{"formula": "GaScMgO4", "sg": "R3m, rhombohedral", "xc": "r2SCAN", "unit-cell edge length a [Å]": 3.305, "c [Å]": 25.05, "mass per unit volume [g/cc]": 4.268, "mean nearest-neighbour distance [Å]": 1.972, "shortest Ga–neighbor distance in the first coordination shell [Å]": 1.909, "maximum first-shell bond length around gallium [Å]": 1.967}